Computed values

[r2SCAN meta-GGA] chalcopyrite-type zinc tin antimonide, -3% uniaxial strain along [110], other dimensions held (remark: without LO-TO splitting): ω_max(Γ) = 212 cm^-1